PET-OMat-S (machine-learned potential) predicts that omega-Zr (P6/mmm, no. 191) has a lowest optical phonon frequency at Γ (imaginary shown as negative) of 84.52 cm-1.
PET-OMAD-S (machine-learned potential) predicts that GaNbC2 (P63mc) has an E$_f$ of 0.34 eV atom⁻¹.